Computed values

the aqueous cleavage of the Ge-H bond of GeH(GeH3)2-H (a cluster model of germanium) by water (helped by H3PO4), 3 further explicit waters, etchant at 1 mol/L, direct path with no adduct
functional: ωB97M-V/SMD//B3LYP-D4
remark: this method missed its lab check; a structure keeps a stray imaginary mode
electronic energy of the pre-reaction complex with respect to the separated reactants: -31.6 kJ/mol

isolated Ne atom on free-standing pristine single-layer 1H-MoSe₂, at the transition state for passing through
functional: r2SCAN+rVV10
highest harmonic wavenumber of the guest with the sheet frozen: 432 cm⁻¹
harmonic wavenumber ν̃ of the 2nd highest guest mode (rigid membrane): 420 cm⁻¹